{"compound": "Ru(10-15): cyclo[CH2CH2CH2CH2CH2CH]* → cyclo[CH2CH2CH2CH2CHCH]* + H*", "method": "RPBE//rev-vdW-DF2", "remark": "not checked against measurements", "reaction energy (each species adsorbed separately) [eV]": -0.60}
{"compound": "amorphous SiO2 film surface with an areal OH density of 4.1/nm²", "system": "reaction O-H* + Ru(dmbd)(CO)3 → O-Ru(CO)3(dmbd·H)* (Ru(dmbd)(CO)3 = tricarbonyl(2,3-dimethylbutadiene)ruthenium) at a full inhibitor layer of trimethoxy(propyl)silane (bound by Si(nPr)(OMe)3 + H* → SiC5H13O2* + CH4O; 2.8 per nm²), less one molecule per cell,, 1.45 nm² cell", "method": "r2SCAN+rVV10", "remark": "not checked against measurements; one patch of a glass that a learned potential made; the slab has a lower form", "reaction energy (from the separated reactants to the adsorbed products) [eV]": 0.22}
{"compound": "reaction Ir(EtCp)(cod)* + O* → Ir(EtCp)* + cyclo[CH(O)CH2CH2CHCHCH2CH2CH]* on Ir(111)", "system": "cod: 1,5-cyclooctadiene", "method": "rev-vdW-DF2", "remark": "this method puts whole depositions too far uphill", "reaction energy (each species adsorbed separately) [eV]": -1.91}
{"compound": "loss of one F atom from adsorbed MoF4 to the Mo(321) surface, leaving MoF3* and F*", "method": "r2SCAN+rVV10//rev-vdW-DF2", "remark": "this method puts whole depositions too far uphill", "reaction energy (each species adsorbed separately) [eV]": -0.74}
{"compound": "amorphous HfO2 with 6.7 OH per nm²", "system": "reaction Hf(NMe2)4 → HfC8H24N4(H)* (in which the surface's O-H bond parts, with what it took from the surface in brackets; Hf(NMe2)4 = tetrakis(dimethylamido)hafnium) at a full inhibitor layer of 1,3-dimethylimidazol-2-ylidene (bound by IMe + H* → C5H9N2*; 0.8 per nm²), 1.19 nm² cell", "method": "HSE06-D3(BJ)//r2SCAN+rVV10", "remark": "not checked against measurements; one patch of a glass that a learned potential made; other bonds change too", "reaction energy (from the separated reactants to the adsorbed products) [eV]": -2.49}
{"compound": "H/Si(100)-(2×1) with H-Si-Si-H dimers", "system": "etch step F2(g) → F (on a further Si and a further Si) + F (on the site's neighbour Si), with the surface's Si-Si parted (the first reaction of F2 near the Si-Si back bond of (*Si)2(*SiH)SiH; biaxially strained by +2%), 1.23 nm² cell", "method": "rev-vdW-DF2//r2SCAN+rVV10", "remark": "not checked against measurements", "reaction energy (from the separated reactants to the product) [eV]": -5.52}
{"compound": "SiH2OC(CH3)(CHC(CH3)(O))* → acac* + SiH2* on Cu(111)", "system": "acac: acetylacetonate", "method": "rev-vdW-DF2", "remark": "not checked against measurements", "reaction energy (each species adsorbed separately) [eV]": 0.68}
{"compound": "loss of one H atom from adsorbed CH2CCHCH to the Rh(111) surface, leaving CH2CCHC* and H*", "method": "rev-vdW-DF2", "remark": "not checked against measurements", "reaction energy (each species adsorbed separately) [eV]": -0.04}